cubic MnNi₇ (Fm3̄m, #225) by TM → net moment 0.98 μB per atom
cubic ZrAuAl (F4̄3m, #216), +2% biaxial strain in the (001) plane by DFT-r2SCAN → energy relative to the unstrained cell 9.829 meV/atom, mean in-plane stress, positive in tension 3.740 GPa
ZrV2N (P4/nmm) by DFT-HSE06 → energy of formation -0.96 eV per atom
trigonal Ba₃OS₂ (P3̄m1, #164) by DFT-r2SCAN → volume 28.7 Å³ per atom
tetragonal magnesium indium selenide (I4̄2m, #121) by DFT-PBEsol (remark: without LO-TO splitting) → top optical phonon 283 cm⁻¹
trigonal NaRhS₂ (P3̄m1, #164), +2% uniaxial strain along [11-20] by DFT-r2SCAN → mean transverse strain -0.555 %
triclinic Ag₂AlAsS₄ (P1, #1), +0.8% biaxial strain in the (001) plane by DFT-PBEsol → longest distance from S to its first shell of neighbours 2.656 Å, strain normal to the (001) plane -0.892 %
CsOsF6 (R-3m), +1.2% shear strain between [1-100] and [11-20] by DFT-r2SCAN (remark: without LO-TO splitting) → top optical phonon 677 cm⁻¹
orthorhombic TiTaRu₂ (Cmcm, #63) by DFT-PBEsol (remark: doubtful: the average over energy may be far from the value at the Fermi level itself, and can even change the other way) → density of states within about 0.2 eV of the Fermi level 1.003 states/eV per atom
cubic LaScZn₂ (Fm3̄m, #225) by vdW-DF3-opt1 → volume 21.9 Å³ per atom
rhombohedral ordered K₁.₅Li₁.₅P (R3̄m, #166) by MACE-MPA-0 (machine-learned potential) → energy of formation -0.41 eV per atom
orthorhombic TiNiGe (Pnma, #62), -2% uniaxial strain along [010] by r²SCAN+rVV10 → calculated band gap 0.00 eV
orthorhombic CrMoRu (Imma, #74) by DFT-r2SCAN → energy of formation 0.31 eV per atom
orthorhombic AlTaPt₂ (Pmm2, #25) by DFT-r2SCAN → density of states within about 0.2 eV of the Fermi level 0.382 states/eV per atom, mean Fermi velocity 5.323 10⁵ m/s, Drude plasma energy (mean over directions) 4.551 eV, resistivity times mean free path, ρλ (mean over directions) 14.91 10⁻¹⁶ Ω m²
Pb2CdSnSe4 (R3m), -0.8% uniaxial strain along [0001] by DFT-PBEsol → volume 26.2 Å³ per atom
Hf2VSSe5 (P3m1) by rVV10 → volume 23.7 Å³ per atom
tetragonal MgPt₂Al (I4/mmm, #139), on the lattice of MgPt2In by DFT (LDA) → density of states within about 0.2 eV of the Fermi level 0.248 states/eV per atom, mean Fermi velocity 10.02 10⁵ m/s
rhombohedral Na₃Ag₃Sb₂ (R3̄m, #166), +1% uniaxial strain along [0001] by DFT-HSE06 → calculated smallest direct gap 1.083 eV, energy relative to the unstrained cell 0.311 meV/atom, uniaxial stress, positive in tension 0.374 GPa
monoclinic LiS₂ (P2₁/c, #14) by r²SCANh → calculated band gap 1.28 eV
cubic CuGaGe (F4̄3m, #216) by DFT-PBEsol → volume 16.2 Å³ per atom
tetragonal AuAlS₂ (I4̄2d, #122) by DFT-r2SCAN → volume 20.8 Å³ per atom
ScRhAu2 (P4/mmm) by DFT-PBEsol → density of states within about 0.2 eV of the Fermi level 0.167 states/eV per atom
rhombohedral CaAl₂ZrO₆ (R3, #146) by DFT (LDA) (remark: doubtful: it includes the strain energy of another functional's geometry) → energy of formation -3.50 eV per atom
ilmenite-type LN (R3̄, #148), +1% biaxial strain in the (0001) plane by r²SCAN+D3(BJ)-ATM → static permittivity 22.3 [measured: unstrained LiNbO3 (R3c): static permittivity 28 (single crystal, 298 K, component along modulating field)]